compound & case & method & remark & decadic logarithm of the forward rate coefficient in s⁻¹ at 200 °C & decadic logarithm of the forward rate coefficient in s⁻¹ at 300 °C & decadic logarithm of the forward rate coefficient in s⁻¹ at 400 °C \\
\hline
the reaction O3* → O2* + O* on Ir(111) precovered with 1.2 (EtCp) per nm² & 1.61 nm² cell & harmonic transition-state theory on RPBE//rev-vdW-DF2 & an adsorbed state may be short-lived; it may split as it lands; no saddle, as the path falls straight to the products & 11.8 & 11.9 & 12.0 \\
the reaction CH3CH2I* → C2H5* + I* on Mo(110) precovered with 2.3 acac per nm² & 1.75 nm² cell, acac: acetylacetonate & harmonic transition-state theory on RPBE//rev-vdW-DF2 & the layer has a lower arrangement that the search missed; the reactant is unbound in this method, so this means little & 3.0 & 4.8 & 6.0 \\